DFT results

| Compound | Symmetry | Case | Functional | Remark | Work function [eV] |
|---|---|---|---|---|---|
| Hf2NiCu3Al2 | P3m1 | (11-20) surface, 10.4 Å film | GAM | - | 4.32 |
| tetragonal BaMgAg | I4/mmm, #139 | (100) slab, 11.8 Å thick layer | N12 | - | 2.65 |
| Ti5AlSb2 | I4/mcm | (101) surface, 9.2 Å film | HISS | - | 3.83 |
| Fe5Ni7 | C2/m | (100) surface, 15.8 Å film | HSE06 | - | 4.36 |
| tetragonal IrNi | I4₁/amd, #141 | (001) slab, 7.5 Å thick layer | r2SCAN | - | 5.39 |
| monoclinic Fe₂Hf₃Si₄ | C2/m, #12 | (010) slab, 7.8 Å thick layer | r2SCAN | - | 4.39 |
| tetragonal CaScSe₂ | P4/nmm, #129 | (100) slab, 7.9 Å thick layer | r²SCAN+rVV10 | - | 2.76 |
| orthorhombic HfCo₆Ga₅ | Cmmm, #65 | (010) slab, 18.3 Å thick layer | HSE06 | doubtful | 4.46 |
| trigonal TiWP₂ | P3̄m1, #164 | (112̄0) slab, 11.2 Å thick layer | PBEsol | - | 4.39 |
| NiB | Pnma | (110) surface, 7.8 Å film | r2SCAN | - | 5.29 |
| tetragonal Pt₅Zn₄Ga | P4/mmm, #123 | (101) slab, 8.4 Å thick layer | rev-vdW-DF2 | doubtful: the cells may differ in a second way, such as a distortion that only some of them made, so their differences needn't come from the stated change | 5.09 |
| monoclinic NaSO₂ | P2/c, #13 | (001) slab, 14.4 Å thick layer | r2SCAN | - | 4.09 |
| hexagonal Co₂AgAl | P6̄m2, #187 | (112̄0) slab, 5.3 Å thick layer | r²SCAN+rVV10 | - | 4.30 |
| BaIr2BAs | I4mm | (100) surface, 6.0 Å film | PBEsol | - | 4.10 |
| tetragonal TaWN | P4/nmm, #129 | (100) slab, 7.7 Å thick layer | PBEsol | - | 4.09 |
| TiNb2Ga4 | I4/mmm | (101) surface, 4.2 Å film | r2SCAN | - | 4.52 |